With transition-state theory on r2SCAN+rVV10, we obtain for the reaction [C2H3O2]* + Ru(acac)3 → acac* + [C2H3O2]Ru(acac)2 (Ru(acac)3 = tris(acetylacetonato)ruthenium) at a full inhibitor layer of acetic acid (bound by AcOH + OH* → C2H3O2* + H2O; 0.7 per nm²) on methylated amorphous SiO2 as a model for SiOCH, with 2.8 Si–CH3 nm⁻² and 1.4 OH nm⁻² (1.45 nm² supercell, gas pressure 10 Pa) (remark: not checked against measurements; a higher saddle may lie on the way; an unconfirmed saddle; crowded by its periodic images; one patch of a glass that a learned potential made; the by-product is still bonded; the slab may have a lower form; with estimated vibrations) a log10 of the net turnover frequency in s⁻¹ at 150 °C, neglecting competing reactions of -22.7, a log10 of the net turnover frequency in s⁻¹ at 250 °C, neglecting competing reactions of -19.3 and a log10 of the net turnover frequency in s⁻¹ at 350 °C, neglecting competing reactions of -17.0.
With transition-state theory on r2SCAN+rVV10, we obtain for the reaction Mo(NMe2)4 → C8H23MoN4* + H* (by C-H scission; Mo(NMe2)4 = tetrakis(dimethylamido)molybdenum) on bare Ru(0001) (1.01 nm² cell, gas at 10 Pa) (remark: this method missed its lab check on sticking probabilities; crowded by its periodic images) a log10 of the net turnover frequency in s⁻¹ at 150 °C, neglecting competing reactions of 4.2, a log10 of the net turnover frequency in s⁻¹ at 250 °C, neglecting competing reactions of 4.1, a log10 of the net turnover frequency in s⁻¹ at 350 °C, neglecting competing reactions of 4.1 and a log10 of the net turnover frequency in s⁻¹ at 450 °C, neglecting competing reactions of 4.1.
Calculations on the reaction N-H* + SiH(NMe2)3 → N-SiH(NMe2)2* + HNMe2 (SiH(NMe2)3 = tris(dimethylamino)silane) on amorphous Si3N4 surface with 4.3 NH2 nm⁻² and 4.3 NH nm⁻² (1.16 nm² supercell, gas pressure 10 Pa) with transition-state theory on r2SCAN+rVV10 (remark: this method missed its lab check on sticking probabilities; its edge-sharing tetrahedra may be unusually reactive; one patch of a glass that a learned potential made; the adsorbed and transition states count from slightly different forms of the surface; the slab has a lower form) yield a log10 of the net turnover frequency in s⁻¹ at 150 °C, neglecting competing reactions of -8.4, a log10 of the net turnover frequency in s⁻¹ at 250 °C, neglecting competing reactions of -7.3, a log10 of the net turnover frequency in s⁻¹ at 350 °C, neglecting competing reactions of -6.5 and a log10 of the net turnover frequency in s⁻¹ at 450 °C, neglecting competing reactions of -6.0.